| Formula | Symmetry | System | Method | Result |
|---|---|---|---|---|
| orthorhombic V2Bi24O41 | P222 | - | DFT (r2SCAN) | modulus of rigidity 28 GPa; Young's modulus 73 GPa |
| VSiO3 | C2/c | - | r²SCAN+U | modulus of rigidity 79 GPa; Young's modulus 202 GPa |
| orthorhombic SnPtS | Pca2_1 | - | DFT (r2SCAN) | net magnetic moment μ 0.00 μ_B/atom |
| tetragonal AlK2F5 | P4/mmm | - | hybrid DFT (HSE06) | calculated bandgap energy 8.79 eV |
| monoclinic Rb2SiS3 | C2/m | - | DFT (r2SCAN) | modulus of rigidity 8 GPa; Young's modulus 21 GPa |
| spinel Cr2MgS4 | - | start: r²SCAN | spin-polarised G₀W₀@r²SCAN (with r²SCAN+U's spin-orbit coupling added) | r2SCAN+G0W0 band gap with SOC 2.53 eV; CBM exchange splitting Δ_ex (G₀W₀/r²SCAN + SOC) 0.11 eV; energy of the lowest unoccupied d level above the conduction band minimum (G0W0 on r2SCAN, with SOC) 0.00 eV |
| (110)-oriented tetragonal ordered CdSe0.75S0.25 surface | I-42m | - | r²SCAN+rVV10 | surface formation energy 0.50 J/m² |
| BaTa2O6 | Pbam | - | DFT (r2SCAN) | Debye velocity v_D 3.20 km/s; maximum sound velocity over all directions 7.45 km/s; minimum sound velocity over all directions 2.00 km/s; polycrystalline acoustic impedance 42.8 MRayl; Cahill minimum thermal conductivity κ_min at room temperature 0.97 W/(m·K) |